Calculated properties

crystal  case  method  remark  result
nitrogen incorporated in place of oxygen in an amorphous oxide of In, Ga and Zn in the atomic ratio 3:1:2  oxygen position formerly bound to gallium (1.80 Å) and indium (2.07, 2.24 Å), electron chemical potential at the CBM, atomic references ½N$_{2}$ and ½O$_{2}$  HSE06  a learned potential made the glass; not checked against measurements, and a related check on crystals missed; a single hole may be bound too weakly; one site in one model  formation energy (charge 0) 4.62 eV
amorphous HfO2 with 6.7 OH per nm²  reaction [C6H6N]* + HfCl4 → Cl* + [C6H6N]HfCl3 at a full inhibitor layer of aniline (bound by aniline + OH* → C6H6N* + H2O; 4.2 per nm²), less one molecule per cell,, 1.19 nm² cell  rev-vdW-DF2//r2SCAN+rVV10  not checked against measurements; one patch of a glass that a learned potential made  reaction energy (from the separated reactants to the separated products) 0.20 eV
gaseous IrOCl  name: chlorooxoiridium  ωB97M-V//ωB97X-D3(BJ)  -  Ir 6s share of the orbital emptied by vertical ionization 44 %; Ir 5d share of the orbital emptied by vertical ionization 39 %; O 2p share of the orbital emptied by vertical ionization 15 %; root-mean-square radius of the orbital emptied by vertical ionization 1.4 Å
Ti(CH3CH(CH3)O)2 adsorbed on Si-terminated C49-TiSi2(021) (axes a < c < b)  -  RPBE//rev-vdW-DF2  the same calculation in rev-vdW-DF2 missed its lab check; the surface itself rearranges  formation energy (against Ti(s), CH4(g), H2O(g) and H2(g)) 2.75 eV